First-principles data

Crystal	Space group	System	Method	Remark	Result
beta-Si3N4	-	O–Mg defect pair (O_N–Mg_Si)	PBE0	the host may rearrange around Mg_Si–O_N(-3)	transition level ε(-1/-3) measured from the VBM 5.90 eV
BaMg5As4	P-3m1	O on As's site, site 2d at 1/3 2/3 0.39	r2SCAN with HSE06 band edges	-	transition level ε(+1/0) measured from the VBM 1.37 eV; donor ionization energy (+1/0) 0.02 eV
B20 MnSi	P213	Mn and Si on each other's sites, charge: 0	r²SCAN	-	defect formation energy E_form of a closely spaced antisite pair 2.85 eV
ordered AgIn0.5Ga0.5O2	#164	Ga vacancy (V_Ga), equilibrated with the crystal's decomposition phases	r2SCAN with HSE06 band edges	further charges may be stable	defect formation energy of the +1 charge state for EF at the valence band edge 4.75 eV; defect formation energy of the -1 charge state for EF at the valence band edge 5.72 eV; defect formation energy of the -2 charge state for EF at the valence band edge 6.24 eV; defect formation energy of the -3 charge state for EF at the valence band edge 7.52 eV
Ba6O5F(001) surface	#12	top layer half a layer of Ba, then O2F	r²SCAN	-	work function Φ 2.65 eV
Cu2MgSiSeS3(11-2) surface	#8	top layer Cu, then S, from the bulk band edges	HSE	-	ionisation energy 5.87 eV
CdBeSe2	Pna21	Cd on Se's site, site 4a at 0.05 0.6 0.66	r2SCAN with HSE06 band edges	-	number of singly occupied orbitals in the +2 charge state 0.00; number of singly occupied orbitals in the +1 charge state 1; number of singly occupied orbitals in the 0 charge state 0.00; number of singly occupied orbitals in the -1 charge state 1
K8At5Br3	#166	Br vacancy (V_Br), at the allowed chemical potentials that minimize its formation energy	r2SCAN+rVV10 with HSE06 band edges	further charges may be stable	defect formation energy of the +1 charge state for EF at the valence band edge -2.68 eV; defect formation energy of the 0 charge state for EF at the valence band edge 0.28 eV; defect formation energy of the -1 charge state for EF at the valence band edge 4.49 eV